Computed values

alpha-Al2O3 (R-3c, rhombohedral), F on the O site neighboring C on the O site, q = -3, point group C1 | PBEsol at r²SCAN's lattice | ⟨d(C–Al)⟩ (defect C, 3 neighbors, 80-site cell, 1 k-point) 1.907 Å | d_min(F–Al) at the defect (80-atom host supercell, 1 k-point) 1.801 Å